## F6HfMg (R-3)
GGA-PBEsol results
remark: without LO-TO splitting
highest optical phonon frequency at Γ: 655 cm⁻¹